Formula & Symmetry & Case & Method & Result \\
\hline
Al2 As3 Ga4 P3 & #6 & +2.4% [100] uniaxial strain & DFT (r2SCAN) & lattice constant a 6.975 Å; lattice constant b 3.911 Å; lattice constant c 9.596 Å; density 4.127 g/cm³; mean distance to the nearest neighbour 2.398 Å; shortest distance from As to its first shell of neighbours 2.434 Å \\
Fe3Pt & Pm-3n & spins parallel & DFT (PBEsol) & lattice constant a 4.657 Å; density 11.93 g/cm³; mean distance to the nearest neighbour 2.397 Å \\
Cr4 Mo2 V3 & #164 & under an applied pressure of 5 GPa & DFT (r2SCAN) & lattice constant a 4.144 Å; lattice constant c 7.642 Å; density 8.076 g/cm³; mean distance to the nearest neighbour 2.503 Å; shortest distance from Mo to its first shell of neighbours 2.530 Å; longest distance from Mo to its first shell of neighbours 2.923 Å \\
C₂H₆Hg₂O₆S₂ & #15 & under an applied pressure of 1.5 GPa & r2SCAN+D3(BJ) & lattice constant a 14.38 Å; lattice constant b 8.177 Å; lattice constant c 8.712 Å; density 4.696 g/cm³; mean distance to the nearest neighbour 1.384 Å; shortest distance from Hg to its first shell of neighbours 2.241 Å \\